With hybrid DFT (HSE06), we obtain for Sc2MnNi2 [No. 12] an electronic DOS in a window of about ±0.4 eV centered on the Fermi energy of 0.470 states/eV per atom and a highest spin moment of any atom of 4.177 μ_B.
Calculations on In_Zn in Zr5Zn [No. 123] (with 25% indium) with DFT (r2SCAN) yield an electronic DOS in a window of about ±0.4 eV centered on the Fermi energy of 1.117 states/eV per atom.
Calculations on Au_Al^{0} in Au2Al [No. 141] (30-atom host supercell) with DFT-PBEsol yield an electronic DOS in a window of about ±0.4 eV centered on the Fermi energy of 0.328 states/eV per atom.
With DFT (r2SCAN), we obtain for Al_Rh in Rh3Bi2S2 [No. 166] (1/12 substitution) an electronic DOS in a window of about ±0.4 eV centered on the Fermi energy of 0.433 states/eV per atom.
Calculations on V substituting for Cu in θ-Al2Cu [I4/mcm] (12.5% V) with DFT (r2SCAN) yield an electronic DOS in a window of about ±0.4 eV centered on the Fermi energy of 0.388 states/eV per atom.
Calculations on In substituting for Fe (6-fold site) in Fe3O4 [I41/amd] (1 in 12) with DFT (r2SCAN) yield an electronic DOS in a window of about ±0.4 eV centered on the Fermi energy of 0.430 states/eV per atom, a spin polarization near the Fermi level of -99.96 %, a cell spin magnetic moment of 51 μ_B and a highest spin moment of any atom of 3.936 μ_B.
With DFT-PBEsol, we obtain for Fe_Al (2-fold site) in BaNi2Al9 [No. 191] (1/18 substitution) an electronic DOS in a window of about ±0.4 eV centered on the Fermi energy of 0.387 states/eV per atom, a spin polarization near the Fermi level of -26.22 %, a cell spin magnetic moment of 2.286 μ_B and a highest spin moment of any atom of 2.158 μ_B.
With hybrid DFT (HSE06), we obtain for Pt3In2 [No. 194] (remark: doubtful) an electronic DOS in a window of about ±0.4 eV centered on the Fermi energy of 0.153 states/eV per atom.
With r2SCAN+rVV10, we obtain for YRhAl4Ge2 [R-3m] an electronic DOS in a window of about ±0.4 eV centered on the Fermi energy of 0.241 states/eV per atom.
Calculations on O_i^{0} in V5RuGa2 [No. 115] (32-atom host supercell) with DFT (r2SCAN) yield an electronic DOS in a window of about ±0.4 eV centered on the Fermi energy of 0.816 states/eV per atom.
Calculations on Sn_Ge in Cu2GeTe3 [No. 8] (1/5 substitution) with DFT-PBEsol yield an electronic DOS in a window of about ±0.4 eV centered on the Fermi energy of 0.237 states/eV per atom.
With SOGGA, we obtain for H_i^{0} in ordered Ba0.5Sr1.5Zn [No. 12] (36-atom host supercell) an electronic DOS in a window of about ±0.4 eV centered on the Fermi energy of 1.170 states/eV per atom.
Calculations on Hf_Cu^{0} in Hf4CuZn [No. 124] (24-atom host supercell) with r2SCAN+D3(BJ) yield an electronic DOS in a window of about ±0.4 eV centered on the Fermi energy of 0.912 states/eV per atom.
With DFT (r2SCAN), we obtain for Ti_V in V2MoB6 [No. 191] (1/6 substitution) an electronic DOS in a window of about ±0.4 eV centered on the Fermi energy of 0.378 states/eV per atom.
Calculations on SrCaPd2Ag2 [No. 44] with GAM yield an electronic DOS in a window of about ±0.4 eV centered on the Fermi energy of 0.366 states/eV per atom and a CaPdAg–SrPdAg mixing energy (Imma endmembers as reference) of 1.631 meV atom⁻¹.
With hybrid DFT (HSE06), we obtain for P_S^{0} in Zr4P3S [No. 166] (32-atom host supercell) an electronic DOS in a window of about ±0.4 eV centered on the Fermi energy of 0.362 states/eV per atom.
Calculations on Bi_Sb in Y4SiSb2 [No. 122] (1/8 substitution) with SCAN+rVV10 yield an electronic DOS in a window of about ±0.4 eV centered on the Fermi energy of 0.762 states/eV per atom.
With HSEsol, we obtain for Pd_Al^{0} in Hf2PdAl3 [No. 194] (36-atom host supercell) an electronic DOS in a window of about ±0.4 eV centered on the Fermi energy of 0.610 states/eV per atom.
With DFT (r2SCAN), we obtain for Ga6Sn [No. 125] (remark: doubtful) an electronic DOS in a window of about ±0.4 eV centered on the Fermi energy of 0.364 states/eV per atom.
With hybrid DFT (HSE06), we obtain for AgAu5 [No. 2] an electronic DOS in a window of about ±0.4 eV centered on the Fermi energy of 0.221 states/eV per atom.
With AM05, we obtain for AgSbSe3 [No. 12] an electronic DOS in a window of about ±0.4 eV centered on the Fermi energy of 0.451 states/eV per atom.
Calculations on Hf5TiNi4Zn2 [No. 139] with GAM yield an electronic DOS in a window of about ±0.4 eV centered on the Fermi energy of 1.082 states/eV per atom.
With DFT-PBEsol, we obtain for Fe_Mn in Zr2VMnGe2 [No. 115] (1/4 substitution) (remark: doubtful) an electronic DOS in a window of about ±0.4 eV centered on the Fermi energy of 0.692 states/eV per atom, a spin polarization near the Fermi level of 6.63 %, a cell spin magnetic moment of 4.545 μ_B and a highest spin moment of any atom of 1.940 μ_B.
Calculations on Ti_Sc in LaScAl2 [No. 225] (1/8 substitution) with DFT-PBEsol yield an electronic DOS in a window of about ±0.4 eV centered on the Fermi energy of 0.614 states/eV per atom.